| Compound | Space group | Theory | Result |
|---|---|---|---|
| Sc4Nb2Ga3C3 | C2/c | r2SCAN | (ρλ)_max (worst transport axis) 65.7 ×10⁻¹⁶ Ω m² |
| Sc3CuIn2 | P4/mmm, tetragonal | r2SCAN | (ρλ)_max (worst transport axis) 73.6 ×10⁻¹⁶ Ω m² |
| Ca3AuSi3 | C2/m | r2SCAN | (ρλ)_max (worst transport axis) 142 ×10⁻¹⁶ Ω m² |
| Mg3TiTa3N8 | R-3m, rhombohedral | r2SCAN | (ρλ)_max (worst transport axis) 31.8 ×10⁻¹⁶ Ω m² |
| Y3RhGa3Sn2 | P-62m, hexagonal | r2SCAN | (ρλ)_max (worst transport axis) 31.2 ×10⁻¹⁶ Ω m² |
| V6WCr | Cmmm, orthorhombic | r2SCAN | (ρλ)_max (worst transport axis) 11.8 ×10⁻¹⁶ Ω m² |
| Cs2PaW3O12 | R-3m | r2SCAN | (ρλ)_max (worst transport axis) 44.2 ×10⁻¹⁶ Ω m² |
| SrRuZnP | P4/nmm, tetragonal | r2SCAN | (ρλ)_max (worst transport axis) 104 ×10⁻¹⁶ Ω m² |
| Ni6Cu2Ga | P42/mnm, tetragonal | r2SCAN | (ρλ)_max (worst transport axis) 10.4 ×10⁻¹⁶ Ω m²; transport spin polarization Pt 62 % |
| La2YInC | P4/mmm | r2SCAN | (ρλ)_max (worst transport axis) 74.6 ×10⁻¹⁶ Ω m² |
| Pd4Au5 | Immm | r2SCAN | (ρλ)_max (worst transport axis) 13.0 ×10⁻¹⁶ Ω m² |
| CaLaPt10Sb2 | R-3, rhombohedral | r2SCAN | (ρλ)_max (worst transport axis) 25.5 ×10⁻¹⁶ Ω m² |
| ThScZn2Ga2 | P-3m1, trigonal | r2SCAN | (ρλ)_max (worst transport axis) 24.5 ×10⁻¹⁶ Ω m² |
| Ba12P6N | R-3, rhombohedral | r²SCAN+rVV10 | (ρλ)_max (worst transport axis) 110 ×10⁻¹⁶ Ω m²; transport spin polarization Pt 68 % |
| Sr2Ag3GaSn4 | P-4m2, tetragonal | r2SCAN | (ρλ)_max (worst transport axis) 107 ×10⁻¹⁶ Ω m² |
| BaPdAgSn2 | I-4m2, tetragonal | r2SCAN | (ρλ)_max (worst transport axis) 16.5 ×10⁻¹⁶ Ω m² |
| BaNiCuGe | R3m, rhombohedral | r2SCAN | (ρλ)_max (worst transport axis) 85.5 ×10⁻¹⁶ Ω m² |
| Y3As2 | P-3m1, trigonal | r²SCAN+rVV10 | (ρλ)_max (worst transport axis) 127 ×10⁻¹⁶ Ω m² |
| BaCu2Sb2 | P4/nmm, tetragonal | r2SCAN | (ρλ)_max (worst transport axis) 61.2 ×10⁻¹⁶ Ω m² |
| VFe2Ni | P4/mmm, tetragonal | r2SCAN | (ρλ)_max (worst transport axis) 12.7 ×10⁻¹⁶ Ω m²; transport spin polarization Pt -48 % |
| TiTaSn4 | I4/mcm, tetragonal | r2SCAN | (ρλ)_max (worst transport axis) 20.6 ×10⁻¹⁶ Ω m² |
| Ce2PmSm3N6 | C2/m, monoclinic | r2SCAN | (ρλ)_max (worst transport axis) 44.3 ×10⁻¹⁶ Ω m² |
| CaMgIn2 | Pnma | r2SCAN | (ρλ)_max (worst transport axis) 37.0 ×10⁻¹⁶ Ω m² |
| ZrPtSb | Pnma, orthorhombic | r2SCAN | (ρλ)_max (worst transport axis) 18.9 ×10⁻¹⁶ Ω m² |